cadmium germanium nitride (CdGeN2) (R-3m) was studied in AM05, where its V/N equals 16.2 Å³/atom. C3IN (P21/m) (on the lattice of C3BrN) was studied in r2SCAN+D3(BJ), where its calculated minimum vertical band gap equals 3.142 eV. Within r2SCAN+D3(BJ), CsLi2ScBr6 (R-3) is found to have a ΔHf of -2.08 eV per atom. Zr3MnO (Pm-3m) was studied in PBEsol+SOC, where its magnetic moment per atom equals 0.55 μB/atom. Heusler MgSnNi2 was studied in PBEsol, where its mean density of states in a window of roughly ±0.2 eV centred on EF equals 0.498 states/eV per atom, its mean Fermi velocity ⟨vF⟩ equals 6.482 10⁵ m/s, its ħω_p (directional average) equals 6.488 eV and its (ρλ)_avg over directions equals 8.122 10⁻¹⁶ Ω m². Within HSE06, BeZnGe2As4 (I-4) (uniaxial strain ε = +1% along [110]) is found to have a calculated minimum vertical band gap of 1.523 eV, an E_strained − E_unstrained of 0.828 meV/atom and a uniaxial stress σ (positive in tension) of 1.245 GPa. Within EAM (force field), Ti3TaAl4 (C2/m) is found to have a minimum optical phonon frequency ω_min at the Γ point (imaginary modes negative) of -54.30 cm⁻¹. CuAgB2O4 (C2) was studied in LDA (remark: doubtful: it includes the strain energy of another functional's geometry), where its enthalpy of mixing ΔH_mix from the C2/c end members AgBO2 and CuBO2 equals 27.10 meV/atom. Within r2SCAN+rVV10, GeSn2S2Se4 (P3m1) (remark: doubtful: the gap is so narrow that the bands may be inverted) is found to have an electron effective mass of 0.37 m_0. Within r2SCAN, Cu2GeS2Te (Imm2) (uniaxial strain ε = -2% along [010]) is found to have an E_strained − E_unstrained of 2.751 meV/atom and a uniaxial stress σ (positive in tension) of -2.138 GPa. KNa2Bi (Fm-3m) was studied in PBEsol, where its aggregate compressional wave velocity VP equals 2.910 km/s, its aggregate shear-wave velocity VS equals 1.730 km/s and its ΘD (elastic) equals 183.3 K. Within r2SCAN, TeO3 (R-3c) (-4.5% biaxial strain in the (11-20) plane) is found to have an E_strained − E_unstrained of 54.95 meV/atom and a ⟨σ∥⟩ (tension positive) of -18.25 GPa. Within HISS+SOC, K2RbNbO4 (I-4) is found to have a calculated electronic band gap of 5.74 eV. epsilon-indium monoselenide ((0001)-plane biaxial strain: +2.4%) was studied in rev-vdW-DF2, where its V/N equals 30.7 Å³/atom. Within LDA, B2Cl3I3 (Pm) (at p = 3 GPa) is found to have a V/N of 25.1 Å³/atom. BeHg2Zn2Se5 (I-4m2) was studied in PBEsol, where its hole effective mass mh* harmonically averaged over directions equals 0.110 m_0, its Voigt–Reuss–Hill shear modulus equals 23.67 GPa, its VRH-averaged elastic modulus E equals 62.92 GPa, its elastic stiffness coefficient c11 equals 96.50 GPa and its elastic stiffness coefficient c12 equals 32.74 GPa. Within PBEsol, YZrN2 (P4/mmm) is found to have a ΔHf of -1.87 eV per atom. Within PET-OMAD-S (machine-learned potential), KCaBN2 (I-4m2) is found to have a V/N of 20.2 Å³/atom. HfPbSi2CGe3 (Cm) was studied in MACE-MPA-0 (machine-learned potential), where its ΔHf equals 0.27 eV per atom. Within PBEsol, In2AlN3 (P3m1) ((0001)-plane biaxial strain: -2%) is found to have a V/N of 13.4 Å³/atom. Sr2CaTe3 (P-3m1) was studied in r2SCAN, where its V/N equals 36.0 Å³/atom. Within SCAN+rVV10, 1T-PtS2 (P-3m1) (+3% biaxial strain in the (10-10) plane, other dimensions held) is found to have an E_strained − E_unstrained of 15.59 meV/atom and a ⟨σ∥⟩ (tension positive) of 3.688 GPa. CdZn3S3Te (Cm) (+1.5% uniaxial strain along [100]) was studied in PET-OMAD-S (machine-learned potential), where its V/N equals 22.7 Å³/atom. Zn4IrCu (I4/mmm) was studied in BEEF-vdW, where its minimum optical phonon frequency ω_min at the Γ point (imaginary modes negative) equals 63.33 cm⁻¹.